First-principles data

Crystal; Space group; Method; 5p orbital population per In atom (occupied states); Normalized first moment of the occupied In 5p projected density of states about EF [eV]
In₆Pd₂Rh; P3̄m1, #164; DFT (r2SCAN); 1.9; -3.22